Hf2TaMoS4Se4 (C2/m) by r2SCAN+D3(BJ) (remark: not the ground state) => density 6.647 g/cm³, mean distance to the nearest neighbour 2.524 Å, lattice constant a 12.09 Å, lattice constant b 7.175 Å, lattice constant c 8.598 Å, β of the conventional cell 133.8 °